| compound | space group | case | method | formation energy [eV per atom] | measured |
|---|---|---|---|---|---|
| Al₃NiTh | I4mm | - | DFT (r2SCAN) | -0.61 | - |
| O₆SiTi₂ | P1̄ | - | DFT (r2SCAN) | -3.17 | - |
| AuMn | P4/mmm | - | DFT (PBE) | -0.04 | - |
| La3CoAl | R3 | - | DFT (r2SCAN) | -0.09 | - |
| Sm3O4Br | P4/mmm | - | DFT (PBE) | -3.12 | - |
| AlNi₄Si | P2₁/m | - | DFT (r2SCAN) | -0.53 | - |
| vanadyl difluoride | Pna2₁ | - | r2SCAN+U | -2.85 | - |
| KMg4As2P | R-3m | - | r2SCAN+rVV10 | -0.78 | - |
| ScW3ReB5 | Cmcm | - | DFT (r2SCAN) | -0.52 | - |
| Mg₆Ni₂Sn | Immm | - | DFT (r2SCAN) | -0.11 | - |
| IrLi₂Mg | F4̄3m | - | DFT (PBE) | -0.15 | - |
| CaF₅La | I4̄m2 | - | DFT (r2SCAN) | -4.32 | - |
| Ni₃O₆U | C2/m | - | r2SCAN+rVV10 | -1.99 | - |
| O₃PdRb₄ | Imma | - | DFT (r2SCAN) | -0.95 | - |
| LaOSe | P2₁/c | - | r2SCAN+rVV10 | -2.81 | - |
| F₂Mn₂OSe₂Sr₂ | I4/mmm | - | DFT (r2SCAN) | -2.58 | - |
| O₅TcTl₃ | Pmma | - | DFT (r2SCAN) | -1.17 | - |
| La₂O₆PdZn | P2₁/c | - | DFT (PBE) | -2.16 | - |
| CsSe₃Ta | P6₃/mmc | - | r2SCAN+rVV10 | -1.16 | - |
| Li₄O₈TcV | F4̄3m | - | DFT (r2SCAN) | -2.17 | - |
| B₃CN₂Na | Cmcm | - | DFT (r2SCAN) | -0.88 | - |
| BaF₇HgLu | I4mm | - | DFT (r2SCAN) | -3.47 | - |
| UAs | Pm-3m | - | DFT (r2SCAN) | -0.94 | UAs (Fm-3m): formation enthalpy -234.3 kJ/mol (298 K) |
| C₈H₁₀S₂ | P1 | - | r2SCAN+D4 | -0.04 | - |
| FeLa₃O₆ | Cmc2₁ | - | DFT (r2SCAN) | -3.23 | - |
| CdF₂O₂Pb | Fdd2 | - | DFT (r2SCAN) | -1.67 | - |
| Rb2CrS4 | C2/m | - | DFT (PBE) | -0.85 | - |
| Sr3Fe4CrO12 | C2 | - | r2SCAN+U | -2.23 | - |
| C₃VW₃ | P6₃mc | no spin | DFT (r2SCAN) | -0.14 | - |
| BBrEu₂S₃ | Ama2 | - | DFT (r2SCAN) | -1.65 | - |
| SrMn2O4 | Ama2 | - | r2SCAN+rVV10 | -2.46 | - |
| Se₄SiZn₂ | I4̄2m | - | r2SCANh | -0.74 | - |